First-principles data

At the DFT (r2SCAN) level, ZrCuSi2 in P4/nmm shows a density of states within about 0.2 eV of the Fermi level of 0.384 states/eV per atom.